DFT results

## SeO2 [P212121], +3.6% shear strain between [100] and [001]
r²SCAN+D3(BJ) results
remark: doubtful
hole mass (harmonic mean over directions): 4.216 m_e

## MnIrCoSn [F-43m]
HSE06 results
volume: 15.1 Å³ per atom

## Ti5Co [Cmmm]
PBEsol results
density: 5.459 g/cm³
mean distance to the nearest neighbour: 2.587 Å
lattice constant a: 4.410 Å
lattice constant b: 13.53 Å
lattice constant c: 3.043 Å
mean distance from the Ti site to its 12 nearest neighbours: 2.822 Å

## ScBiO3 [C2/m]
WC results
remark: doubtful
mean electron mass: 1.13 electron masses

## Sr3Fe2O4Cl2 [I4/mmm]
PBEsol results
density of states within about 0.4 eV of the Fermi level: 0.376 states/eV per atom
spin polarisation near the Fermi level: -67.89 %
shear modulus (Hill average): 44.78 GPa
Young's modulus (Hill average): 110.6 GPa
elastic constant C11: 163.3 GPa
elastic constant C12: 66.73 GPa

## ZrTiPd2Si2 [R3m]
SevenNet-0+D3(BJ) (machine-learned potential) results
shear modulus (Hill average): 8.27 GPa
Young's modulus (Hill average): 24.37 GPa
elastic constant C11: 182.4 GPa
elastic constant C12: 142.7 GPa
elastic constant C13: 138.1 GPa
elastic constant C33: 173.2 GPa

## PbS2 [P63mc]
r²SCAN+rVV10 results
volume: 24.3 Å³ per atom

## Sc2InN [R-3m], +2% [0001] uniaxial strain, lateral dimensions fixed
MN15-L results
density of states within about 0.2 eV of the Fermi level: 0.483 states/eV per atom
mean Fermi velocity: 4.903 10⁵ m/s

## Na6PO5Br [F-43m]
MACE-MPA-0 (machine-learned potential) results
shear modulus (Hill average): 18.51 GPa
Young's modulus (Hill average): 48.72 GPa
elastic constant C11: 66.97 GPa
elastic constant C12: 32.75 GPa
elastic constant C44: 19.51 GPa
Poisson's ratio (Hill average): 0.316

## Cd4Zn4Se7Te [P3m1]
PBEsol results
volume: 25.8 Å³ per atom

## InB3PBi3 [Pmm2]
PET-OMAD-S (machine-learned potential) results
energy of formation: 0.54 eV per atom

## ScHf2Fe9 [R-3m], [0001] axis strained uniaxially by -3%
vdW-DF2 results
calculated band gap: 0.00 eV